[DFT-r2SCAN] Fe5VHf4 [P4/mmm]: mean Bader basin volume (Hf) = 13.9 Å³, mean Bader basin volume (V) = 11.6 Å³, mean Bader basin volume (Fe) = 16.8 Å³
[DFT-r2SCAN] Y2TaRh4Ge3 [P-4m2]: mean Bader basin volume (Y) = 15.4 Å³, mean Bader basin volume (Ta) = 15.9 Å³, mean Bader basin volume (Rh) = 20.5 Å³, mean Bader basin volume (Ge) = 16.7 Å³
[DFT-r2SCAN] AgPd6Ta [P4/mmm]: mean Bader basin volume (Ta) = 12.6 Å³, mean Bader basin volume (Pd) = 15.8 Å³, mean Bader basin volume (Ag) = 15.5 Å³
[DFT-r2SCAN] Rh6FeMg5 [Immm]: mean Bader basin volume (Mg) = 5.1 Å³, mean Bader basin volume (Fe) = 11.0 Å³, mean Bader basin volume (Rh) = 22.8 Å³